First-principles data

BaCuDyTe3 (space group Cmcm), (010) surface
functional: r2SCAN
surface energy σ: 0.47 J m⁻²

HfVIr (space group Cmcm), (111) surface
functional: r2SCAN
surface energy σ: 2.71 J m⁻²

Al2O4Sr (space group Cmcm), (110) surface
functional: r2SCAN
remark: perhaps lowered by a distortion
surface energy σ: 0.57 J m⁻²

AsRuSe (space group P2_1/c), (001) surface
functional: r2SCAN
surface energy σ: 1.09 J m⁻²

B7F56SbSn16 (space group Cm), (20-1) surface
functional: r²SCAN+rVV10
surface energy σ: 0.19 J m⁻²

Au2BaPd3 (space group Cmmm), (041) surface
functional: r2SCAN
surface energy σ: 1.11 J m⁻²

NO3Zr8 (space group C2/m), (20-1) surface
functional: r2SCAN
surface energy σ: 1.69 J m⁻²

CCs2O3 (space group P2_1/c), (100) surface
functional: r²SCAN+rVV10
surface energy σ: 0.25 J m⁻²

Ag3LaS3 (space group R-3), (11-26) surface
functional: r2SCAN
surface energy σ: 0.37 J m⁻²

Co3Ru4 (space group R-3m), (0001) surface
functional: r2SCAN
surface energy σ: 2.29 J m⁻²

Bi3In4Pb (space group I4/mcm), (100) surface
functional: r²SCAN+rVV10
surface energy σ: 0.48 J m⁻²

SrMg4Ag (space group Pmma), (001) surface
functional: r2SCAN
surface energy σ: 0.63 J m⁻²

Au4Pd3Y2 (space group Cmcm), (001) surface
functional: r2SCAN
surface energy σ: 1.17 J m⁻²

Mg2O7V2 (space group C2/c), (011) surface
functional: r2SCAN
surface energy σ: 0.69 J m⁻²

vysotskite (PdS) (space group P42/m), (120) surface
functional: r²SCAN+rVV10
surface energy σ: 1.11 J m⁻²

Ni4Pb3Sn (space group Pmmn), (001) surface, nonmagnetic calculation
functional: r2SCAN
surface energy σ: 0.88 J m⁻²

Sc4AuGa3 (space group P4/mmm), (111) surface
functional: r²SCAN+rVV10
surface energy σ: 1.47 J m⁻²

D024 ZrPd3 (space group P63/mmc), (20-21) surface
functional: r2SCAN
surface energy σ: 1.99 J m⁻²

Y2Ni2In (space group P4/mbm), (001) surface, no spin
functional: r2SCAN
surface energy σ: 1.45 J m⁻²

Nb5Si4 (space group P41212), (110) surface
functional: r2SCAN
surface energy σ: 1.74 J m⁻²

AgInSnSe4 (space group I-4), (114) surface
functional: r²SCAN+rVV10
surface energy σ: 0.63 J m⁻²

Li12Na3O16RbSi4 (space group I4/m), (001) surface
functional: r2SCAN
surface energy σ: 0.78 J m⁻²

Heusler Co2FeSn, (331) surface
functional: r2SCAN
surface energy σ: 1.90 J m⁻²

NaSbSe2 (space group R-3m), (21-34) surface
functional: r²SCAN+rVV10
surface energy σ: 0.35 J m⁻²